Simulation summary

r2SCAN+rVV10//rev-vdW-DF2 run on elementary step CH₃C(CH)(CH₃)NH₂* + O* → CH₃C(C)(CH₃)NH₂* + OH* on Mo(110) (remark: not checked against measurements) finished: reaction energy E_rxn, non-interacting separate adsorbates = 0.53 eV
optB88-vdW//rev-vdW-DF2 run on the reaction CH2C* + O* → CHC* + OH* on Ru(10-11) (remark: not checked against measurements) finished: reaction energy E_rxn, non-interacting separate adsorbates = 0.35 eV